Computed values

| Compound | Case | Method | Remark | Result |
|---|---|---|---|---|
| amorphous In-Zn oxide (In:Zn = 1:1) | In atom (bonded to 6 O at 2.12 to 2.37 Å), defect-free, quenched sample 2 | HSE06 on r²SCAN geometries | such values missed their lab check, which had only other elements; a learned potential made the glass | ¹¹⁵In NQCC (C_Q) -169 MHz |
| reaction Al(CH3)* → Al* + CH3* on Al/Ni-terminated NiAl(110) precovered with 12.8 Al per nm² | 0.94 nm² cell | RPBE//rev-vdW-DF2 | this method puts whole depositions too far uphill; the surface itself rearranges | reaction energy E_rxn, non-interacting separate adsorbates 0.22 eV |